As on the Ga site near the interface of Al2O3 on As-terminated In0.5Ga0.5As(001), top interface Al2O3/In0.5Ga0.5As(001) with As termination, no. 1, 5.5 Å on the In0.5Ga0.5As side by TASK (remark: one site in one model; the same calculation in HSE06 missed its lab check) → thermodynamic charge transition level ε(+1/0) referenced to the In0.5Ga0.5As valence band maximum 0.14 eV